crystal, case, method, remark, reverse Ea relative to isolated adsorbed products [eV]
O2* → 2 O* on C2H5-precovered Ru(10-15) (5.9 C2H5/nm²), slab cell with a surface area of 1.35 nm², rev-vdW-DF2, "this method missed its lab check on clean surfaces' barriers; the layer rearranges into a lower form than its reference; the layer has a lower arrangement that the search missed; the layer rearranges into a higher form than its reference, and a lower one may exist; the search may have missed a lower arrangement of the layer", 3.56
dissociation step CH(a) → C(a) + H(a) on Mo(110) with a pre-existing adlayer of 10.7 O atoms per nm², slab cell with a surface area of 1.12 nm², r2SCAN+rVV10//rev-vdW-DF2, "the same calculation in rev-vdW-DF2 missed its lab check on clean surfaces' barriers; the layer rearranges into a lower form than its reference; the layer has a lower arrangement that the search missed; the layer rearranges into a higher form than its reference, and a lower one may exist", 1.16